When an I atom (bonded to C, and to Ru of the surface) of intact adsorbed EtI on Ru(0001), with a quarter layer of O in hcp hollows (2×2) (coverage 0.99 per nm²) is calculated with PBEsol ΔSCF on r2SCAN+rVV10 geometries (remark: its lab check passed, but had no case like this), the Fermi-referenced I 3d5/2 XPS binding energy calibrated to a single measured peak is 620.24 eV.
We ran r2SCAN ΔSCF on r2SCAN+rVV10 geometries on an I atom (bonded to Ti, and to 2 Ru of the surface; one of 3 alike) of intact adsorbed TiI4 on bare RuAl(110) surface (coverage 1.00 per nm²) (remark: its lab check passed, but had no case like this; partly dissociated, with a bond stretched by over 18%; at best metastable, as a reacted form is lower) and found that its Fermi-referenced I 3d5/2 XPS binding energy calibrated to a single measured peak is 619.94 eV.
We ran r2SCAN ΔSCF on r2SCAN+rVV10 geometries on an I atom (bonded to Hf; one of 4 alike) of intact adsorbed HfI4 on α-cristobalite SiO2(101) with 4.9 single silanols per nm² (coverage 0.61 per nm²) (remark: its lab check passed, but had no case like this) and found that its I 3d5/2 binding energy (referenced to the vacuum level of the adsorbate-free surface, calibrated to one measured line) is 625.23 eV.
We ran r2SCAN ΔSCF on r2SCAN+rVV10 geometries on an I atom (bonded to Al of the surface) of reacted HI (split into I (on Al) and H (on O)) on bare alpha-Al2O3 (0001) (coverage 0.73 per nm²) (remark: its lab check passed, but had no case like this; other products may be lower) and found that its I 3d5/2 binding energy (referenced to the vacuum level of the adsorbate-free surface, calibrated to one measured line) is 624.34 eV.